Compound & Case & Functional & Remark & Energy of reactive adsorption from the gas phase, negative for exothermic adsorption [eV] \\
\hline
HBr adsorption complex on hydroxylated α-Al$_2$O$_3$(1-102) (4.1 terminal OH/nm², 4.1 bridging OH/nm²) & coverage 0.82 per nm², reacted: split into Br (on Al) and H (on O), 1 Br-H bond opened & RPBE-D3//r2SCAN+rVV10 & not checked against measurements; other products may be lower & -1.90 \\